{"compound": "the gas-phase dissociative electron attachment e⁻ + VCl3I → VCl3 + I⁻", "method": "ωB97M-V//ωB97X-D3(BJ)", "remark": "not checked against measurements; unsure, as CCSD(T) disagrees", "minimum energy thermochemically required for the reaction at 0 K [eV]": -1.57}
{"compound": "formation of rearranged SiH3O⁺ from Ga(OSiH3) by electron impact in the gas phase (other products: Ga + 2e⁻)", "method": "ωB97M-V//ωB97X-D3(BJ)", "remark": "not checked against measurements", "minimum energy thermochemically required for the reaction at 0 K [eV]": 11.12}